When an O atom (bonded to 3 Ga; 3.94 Å from the defect) at interstitial H (charge -1; as a hydroxyl; nearest metals In at 2.6 Å, In at 2.7 Å, Ga at 2.8 Å, In at 2.8 Å and In at 3.0 Å) in a-InGaZnO4 obtained at a quenching rate of 270 K ps⁻¹ is calculated with r2SCAN (remark: such values missed their lab check; a learned potential made the glass; metals trap two of the electrons, and in HSE06 such forms are almost never as stable as charge +1; includes a lasting rearrangement of the glass), the NQCC C_Q for ¹⁷O is 5.58 MHz and the quadrupolar asymmetry is 0.36.